DFT results

| Crystal | Symmetry | Case | Functional | Longest Hf bond length in the first coordination shell [Å] | Volume strain εV [%] |
|---|---|---|---|---|---|
| ordered Hf0.75Zr0.25O2 | Cmmm, no. 65 | at 5 GPa | r²SCAN | 2.175 | -1.750 |